Calculated properties

r2SCAN ΔSCF on r2SCAN+rVV10 geometries run on (0001)-oriented β-Si3N4 with surface concentrations of 6.0 × 10¹⁴ OH/cm² and 6.0 × 10¹⁴ NH/cm², F atom (bonded to B) of intact adsorbed BF3, coverage 0.67 per nm² (remark: its lab check passed, but had no case like this; the surface is metastable, as it has a lower form; a bond of the surface opens) finished: core-level F 1s binding energy (from the vacuum level of the adsorbate-free surface, calibrated to one measured line) = 690.77 eV